DFT results

We ran PBEsol+DMFT on Ti2VSi3 [Amm2, #38] and found that its largest lasting moment of a d shell in the paramagnet is 0.418 μB, its largest instantaneous moment of a d shell is 1.915 μB and its mass enhancement of the quasiparticles is 1.268. When L12 FePt3 [Pm-3m, #221] (biaxial ε_∥ = -1.6%, (001) plane) is calculated with PBEsol+DMFT (remark: not the ground state), the largest lasting moment of a d shell in the paramagnet is 2.882 μB and the largest instantaneous moment of a d shell is 3.025 μB. When Fe2Pt3Ni [C2/m, #12] is calculated with PBEsol+DMFT, the largest lasting moment of a d shell in the paramagnet is 2.677 μB and the largest instantaneous moment of a d shell is 2.879 μB. When CsTiO6Cl [P312, #149] is calculated with PBEsol+DMFT, the largest lasting moment of a d shell in the paramagnet is 0.032 μB and the largest instantaneous moment of a d shell is 1.152 μB. We ran PBEsol+DMFT on Ag4TiS4 [I-42m] and found that its largest lasting moment of a d shell in the paramagnet is 0.029 μB and its largest instantaneous moment of a d shell is 1.501 μB. We ran PBEsol+DMFT on TiMnAu4 [Cmmm] and found that its largest lasting moment of a d shell in the paramagnet is 3.946 μB and its largest instantaneous moment of a d shell is 4.027 μB. When SnFe3Ge2 [P6/mmm, #191] (-0.5% axial strain in the [11-20] direction) is calculated with PBEsol+DMFT, the largest lasting moment of a d shell in the paramagnet is 1.233 μB, the largest instantaneous moment of a d shell is 2.029 μB and the mass enhancement of the quasiparticles is 2.927. We ran PBEsol+DMFT on Nb6CN5 [R32, #155] and found that its largest lasting moment of a d shell in the paramagnet is 0.069 μB, its largest instantaneous moment of a d shell is 1.589 μB and its mass enhancement of the quasiparticles is 1.083. We ran PBEsol+DMFT on Ti3S5O [P31m] and found that its largest lasting moment of a d shell in the paramagnet is 0.036 μB and its largest instantaneous moment of a d shell is 1.373 μB. We ran PBEsol+DMFT on Mo2Si [I4/mmm, #139] and found that its largest lasting moment of a d shell in the paramagnet is 0.103 μB, its largest instantaneous moment of a d shell is 1.742 μB and its mass enhancement of the quasiparticles is 1.104. We ran PBEsol+DMFT on CoPdP [P4/nmm, #129] and found that its largest lasting moment of a d shell in the paramagnet is 0.035 μB, its largest instantaneous moment of a d shell is 1.354 μB and its mass enhancement of the quasiparticles is 1.182. When CoAl4 [I4/mmm, #139] (under +3.38% shear between [110] and [001]) is calculated with PBEsol+DMFT, the largest lasting moment of a d shell in the paramagnet is 0.138 μB, the largest instantaneous moment of a d shell is 1.298 μB and the mass enhancement of the quasiparticles is 1.176. We ran PBEsol+DMFT on Ti2Cu3Ga [R-3m, #166] (at the lattice parameters of Sc2Cu3Ga) and found that its largest lasting moment of a d shell in the paramagnet is 0.885 μB, its largest instantaneous moment of a d shell is 1.824 μB and its mass enhancement of the quasiparticles is 1.750. We ran PBEsol+DMFT on VPtAl [F-43m] and found that its largest lasting moment of a d shell in the paramagnet is 0.057 μB and its largest instantaneous moment of a d shell is 1.951 μB. When MnFe3 [P6_3/mmc, #194] is calculated with PBEsol+DMFT, the largest lasting moment of a d shell in the paramagnet is 3.272 μB and the largest instantaneous moment of a d shell is 3.519 μB. When Y2PtNi [P4/mmm, #123] is calculated with PBEsol+DMFT, the largest lasting moment of a d shell in the paramagnet is 0.087 μB, the largest instantaneous moment of a d shell is 1.020 μB and the mass enhancement of the quasiparticles is 1.134. When C54 titanium disilicide (-2.4% axial strain in the [100] direction) is calculated with PBEsol+DMFT, the largest lasting moment of a d shell in the paramagnet is 0.070 μB, the largest instantaneous moment of a d shell is 1.641 μB and the mass enhancement of the quasiparticles is 1.095. We ran PBEsol+DMFT on SbCrO3 [R3c, #161] and found that its largest lasting moment of a d shell in the paramagnet is 2.894 μB and its largest instantaneous moment of a d shell is 3.033 μB. We ran PBEsol+DMFT on ZrMn2O6 [P-31m, #162] (at a pressure of 5 GPa) (remark: not the ground state) and found that its largest lasting moment of a d shell in the paramagnet is 2.901 μB and its largest instantaneous moment of a d shell is 3.103 μB. We ran PBEsol+DMFT on ScCo2Sn [Fm-3m, #225] (at a pressure of 10 GPa) and found that its largest lasting moment of a d shell in the paramagnet is 0.432 μB, its largest instantaneous moment of a d shell is 1.405 μB and its mass enhancement of the quasiparticles is 1.889. When MgRuCuSn [F-43m] is calculated with PBEsol+DMFT, the largest lasting moment of a d shell in the paramagnet is 0.141 μB, the largest instantaneous moment of a d shell is 1.366 μB and the mass enhancement of the quasiparticles is 1.163. When manganese diantimonide [I4/mcm, #140] is calculated with PBEsol+DMFT, the largest lasting moment of a d shell in the paramagnet is 3.216 μB and the largest instantaneous moment of a d shell is 3.444 μB. When rhombohedral lanthanum orthoferrite (biaxial ε_∥ = +1.2%, (0001) plane) is calculated with PBEsol+DMFT, the largest lasting moment of a d shell in the paramagnet is 4.652 μB and the largest instantaneous moment of a d shell is 4.683 μB. We ran PBEsol+DMFT on chromium tetraboride [Immm, #71] and found that its largest lasting moment of a d shell in the paramagnet is 0.040 μB, its largest instantaneous moment of a d shell is 1.779 μB and its mass enhancement of the quasiparticles is 1.109.